DFT-r2SCAN gives 4H-Ge (P63/mmc) (+4.5% biaxial strain in the (0001) plane, other dimensions held) an E<sub>strain</sub> of 46.08 meV/atom and an average in-plane stress (tensile positive) of 6.440 GPa.